Within r2SCAN+rVV10, Rb3PmEr2S6 (C2/m) is found to have a m_h* along a of 0.65 m0, an effective hole mass parallel to b of 0.65 m0 and an effective mass of holes along c* of 4.4 m0. CsNaAgBr3 (P21/m) was studied in r2SCAN+rVV10, where its effective hole mass parallel to b equals 2.2 m0, its effective mass of holes at an angle of 3° to [101] equals 3.8 m0 and its effective mass of holes at an angle of 2° to [10−1] equals 33 m0. Within r2SCAN meta-GGA, Na3LiU3S8 (R-3m) is found to have a valence-band hole effective mass within the ab plane of 4.0 m0. MgNiCo3O8 (R-3m) was studied in r2SCAN+U, where its valence-band hole effective mass within the ab plane equals 1.3 m0 and its m_h* along c equals 14 m0.